Computed values

Mo (Im-3m), substitutional Al-Cl pair (both on Mo sites), 108-site supercell, r = 3.07 Å, lattice-site spacing 2.73 Å, no neighbours of the host in common by PBEsol on rescaled r²SCAN geometries (remark: the same calculation in r2SCAN missed its lab check on indium's pairs in Cu and Ag; may not be converged with the k-mesh) => pair binding energy (positive when binding is favorable) -0.059 eV